First-principles data

vapor-phase conversion of WF6 and Ga(CH3)3 into W(CH3)F5 and Ga(CH3)2F by exchange of ligands by CCSD(T)//ωB97X-D3(BJ) (remark: not checked against measurements) -> reaction enthalpy ΔH_r (298 K) 40.7 kJ/mol
the gas-phase protolysis Ta(N(CH3)2)5 + H2O2 → Ta(N(CH3)2)4(OOH) + HN(CH3)2 by r²SCAN-D4//ωB97X-D3(BJ) (remark: the same calculation in ωB97M-V missed its lab check on transition metals' reaction enthalpies) -> reaction enthalpy ΔH_r (298 K) -82.2 kJ/mol
vapor-phase conversion of NbH3Cl2 and BH3 into NbH4Cl and BH2Cl by exchange of ligands by ωB97M-V//ωB97X-D3(BJ) (remark: not checked against measurements) -> reaction enthalpy ΔH_r (298 K) 108.4 kJ/mol, reaction Gibbs energy Δ_rG at 100 °C and 1 bar 99.8 kJ/mol, reaction Gibbs energy Δ_rG at 200 °C and 1 bar 97.4 kJ/mol, reaction Gibbs energy Δ_rG at 300 °C and 1 bar 94.9 kJ/mol, reaction Gibbs energy Δ_rG at 400 °C and 1 bar 92.4 kJ/mol
abstraction reaction SiH3N(CH3)2 + CF3 → SiH2N(CH3)2 + CHF3 in the gas phase by ωB97M-V//ωB97X-D3(BJ) -> reaction enthalpy ΔH_r (298 K) -70.3 kJ/mol, reaction Gibbs energy Δ_rG at 100 °C and 1 bar -68.7 kJ/mol, reaction Gibbs energy Δ_rG at 200 °C and 1 bar -68.3 kJ/mol, reaction Gibbs energy Δ_rG at 300 °C and 1 bar -67.9 kJ/mol, reaction Gibbs energy Δ_rG at 400 °C and 1 bar -67.4 kJ/mol
gas-phase reaction Rh(NH2)3F3 + NH3 → Rh(NH2)4F2 + HF by PW6B95-D3(BJ)//ωB97X-D3(BJ) (remark: the same calculation in ωB97M-V missed its lab check on transition metals' reaction enthalpies; spin-contaminated) -> reaction enthalpy ΔH_r (298 K) -10.6 kJ/mol
gas-phase reaction Si(CH3)4 + PH3 → CH3Si(CH3)2PH2 + CH4 by CCSD(T)//ωB97X-D3(BJ) -> reaction enthalpy ΔH_r (298 K) -21.2 kJ/mol
gas-phase protolysis Co(acac)2 + H2O2 → Co(acac)(OOH) + Hacac, Hacac: acetylacetone (enol), acac: acetylacetonate by PW6B95-D3(BJ)//ωB97X-D3(BJ) (remark: the same calculation in ωB97M-V missed its lab check on transition metals' reaction enthalpies) -> reaction enthalpy ΔH_r (298 K) 100.6 kJ/mol
the gas-phase ligand exchange BH(CH3)2 + AlH3 → BH2CH3 + AlH2(CH3) by ωB97M-V//ωB97X-D3(BJ) (remark: not checked against measurements) -> reaction enthalpy ΔH_r (298 K) 11.1 kJ/mol, reaction Gibbs energy Δ_rG at 100 °C and 1 bar 3.1 kJ/mol, reaction Gibbs energy Δ_rG at 200 °C and 1 bar 1.0 kJ/mol, reaction Gibbs energy Δ_rG at 300 °C and 1 bar -1.1 kJ/mol, reaction Gibbs energy Δ_rG at 400 °C and 1 bar -3.3 kJ/mol